## InGa2As3 (Imm2), Ge substituting for As (next to 3 Ga and 1 In), 1 in 15
PBEsol+D3(BJ) results
remark: doubtful: it includes the strain energy of another functional's geometry
substitutional energy: 1.09 eV

## MgPtO2 (R-3m), Al substituting for Pt, 1 in 7
DFT (PBE) results
substitutional energy: -3.94 eV

## BaMg2Bi2 (P-3m1), Sb substituting for Bi, 1 in 12
DFT (PBEsol) results
substitutional energy: -0.32 eV

## ordered Hf0.5Ti0.5N (P4/mmm, tetragonal), chlorine substitutional on nitrogen (next to 4 Hf and 2 Ti), (001)-oriented, in-plane biaxial strain of +2%, 1 of 16 sites doped
DFT (PBEsol) results
substitutional energy: 4.73 eV

## ordered KBeAs0.5P0.5 (P-6m2, hexagonal), tellurium substitutional on arsenic, site fraction 1/4
DFT-LDA results
remark: doubtful: it includes the strain energy of another functional's geometry
substitutional energy: 0.69 eV

## LiF (Fm-3m), Cl substituting for F, 1 in 27
SevenNet-0 (machine-learned potential) results
substitutional energy: 2.86 eV

## wurtzite SiC, boron substitutional on carbon, site fraction 1/18
DFT (PBEsol) results
substitutional energy: 2.22 eV

## Pt3TeSe5 (P3m1, trigonal), aluminum substitutional on platinum (site 2 of 3), site fraction 1/12
r2SCAN+D3(BJ) results
substitutional energy: -1.39 eV